The ligand transfer F* + Zn(C2H5)2 → C2H5* + ZnF(C2H5), which hands C2H5 to a top Zr atom (originally bonded to 6 F) on β-ZrF4(100) (1.54 nm² cell) was studied in r2SCAN+rVV10, where its new C–Zr bond length in the product equals 2.17 Å.
Within HSE06 on r2SCAN geometries, an O atom (bonded to 2 In and 2 Ga; 3.01 Å from the defect) at an O vacancy (charge +2; the missing O was bonded to 2 In and 1 Ga; nearest metals In at 1.9 Å, In at 2.3 Å, Ga at 2.6 Å, Ga at 3.1 Å and In at 3.2 Å) in a-In-Ga-O (cation ratio In:Ga = 1:1) (remark: such values missed their lab check; a learned potential made the glass; the sign means little, as η is near 1) is found to have an electric quadrupole coupling constant C_Q of the O-17 nucleus of 2.76 MHz.
An O atom (bonded to 3 In and 1 Ga; 3.99 Å from the defect) at interstitial H (charge -1; as a hydroxyl; nearest metals In at 2.5 Å, In at 2.5 Å, Ga at 2.5 Å, Ga at 2.6 Å and In at 2.6 Å) in a-In-Ga-O (cation ratio In:Ga = 1:2) was studied in LAK on r2SCAN geometries (remark: such values missed their lab check; a learned potential made the glass; metals trap two of the electrons, and in HSE06 such forms are almost never as stable as charge +1), where its electric quadrupole coupling constant C_Q of the O-17 nucleus equals 1.53 MHz.
Within HISS, a near-interface H_i at the GaAs(110)/HfO2 interface (1.9 Å into the GaAs from interface 2, the lower (110) face of GaAs against HfO2, bonded to 1 As + 1 Ga at charge +1, bonded to 1 Ga at charge -1, Fermi level at the VBM of GaAs, against H2 molecules) (remark: one site in one model; not checked against measurements) is found to have a formation energy of the defect with charge q = 0 of 1.88 eV.
Within r²SCAN, an In atom inserted into amorphous Ta50C25N25 (relaxed from the largest voids, mean over sites) (remark: this method missed its lab check; a learned potential made the glass; some hops don't start from their lowest state; single hops understate the barrier to diffusion) is found to have a minimum single-hop barrier of 2.42 eV and a saddle-point solution energy of the lowest-barrier hop vs. bulk In of 4.85 eV.
Within PBEsol on rescaled r2SCAN geometries, a free-standing 1.17 nm thick (10-10) film of Ru (P63/mmc) (10 atomic layers, both faces Ru-terminated and cut 0.78 Å above the next layer, with 8.7 H atoms/nm² adsorbed in an ordered layer on the top face) (remark: functionals differ widely on its moments) is found to have a maximum magnetic moment per atomic site of 0.15 μ_B, a lowest signed atom-resolved magnetic moment (positive along the largest moment) of -0.01 μ_B and a signed sum of atomic magnetic moments in the 11-atom cell of 0.16 μ_B.
The H_{i}-Ta_{Hf} complex in ordered Hf0.5Zr0.5O2 (Pc) (net spin 1 μB at charge -1 and 0 μB at charge -2, in a metastable form at charge -2) was studied in HSE06 (remark: a lower electronic state was found; the host also self-traps holes; such energies were too low in their lab check), where its vertical emission energy for radiative capture of a hole by the defect in charge state -2 equals 3.88 eV.
B trapped at a vacancy of Ta in Ta2AlC (P63/mmc) (B next to 2 Al and 4 Ta, one Al atom moved from its own site to a site of Ta, including the vacancy's formation, B taken from B2H6 with release of H2, removed Ta referred to the pure element) was studied in PBEsol on rescaled r2SCAN geometries (remark: not checked against measurements; a site further from the vacancy may bind it more), where its E_sol (no ZPE) equals 4.31 eV and its solution energy including r2SCAN zero-point energy equals 3.93 eV.
Within HSE06, V_O + N near the interface of a-Al2O3 on a-InGa3Zn2O8 (5.2 Å into the amorphous Al2O3 from interface 1) (remark: one site in one model; a lower structure may be missing; the defect moves or rebonds away from this site; includes a wider rearrangement of the stack; not checked against measurements) is found to have a reaction energy of passivation with N2 as the atomic reservoir, EF at midgap of amorphous InGa3Zn2O8 (negative if exothermic) of 1.81 eV and a DFT reaction energy of NH3 passivation with 3/2 H2 by-product, EF at mid-gap in amorphous InGa3Zn2O8 (negative values exothermic) of 2.92 eV.
Ru on Zr's site in monoclinic ZrO2 (P21/c) (charge -3, spin 1/2, about C1 symmetry, nucleus: O with 1 Ru at 1.98 Å and 2 Zr at 1.98 to 2.08 Å, 1.98 Å from the atom with the most spin) was studied in HSE06 (remark: this charge is never the stable one), where its smallest-magnitude principal value of the ¹⁷O hyperfine tensor equals 6.79 MHz, its intermediate-magnitude principal value of the ¹⁷O hyperfine tensor equals 8.42 MHz, its ¹⁷O A-tensor eigenvalue of largest magnitude equals -20.1 MHz and its A_iso^core(¹⁷O) equals 6.20 MHz.
Within RPBE, diffusion of Bi along the Rh(111)–α-Al2O3(0001) coincidence boundary, Al2O3 being Al-terminated (matched at 3:1 surface cells, rotated by 30°, Al2O3 strained by -2.2% and -2.2%) (remark: the same calculation in r2SCAN missed its lab check; an idealized interface; the cell's two interfaces act on each other across the thin layer) is found to have a ΔE_seg (reference: most stable solute site in bulk Rh, negative = segregation favored) of -1.35 eV.
Within r2SCAN+rVV10, a neutral O atom on C's site in H-covered 3C-SiC(001)-2×1 (1.52 nm² cell) (remark: includes a rearrangement of the surface) is found to have an average bond distance ⟨r⟩ to the surrounding host atoms for O in the second atomic plane of 1.80 Å, a mean oxygen–host bond length in the fourth atomic layer between the dimer rows of 1.88 Å, a mean O–host bond length in the fourth atomic layer (under a dimer row) of 1.86 Å, an average O–host bond length for O in the sixth atomic layer of 1.88 Å and a mean length of the O atom's bonds to the host (in the eighth atomic layer) of 1.88 Å.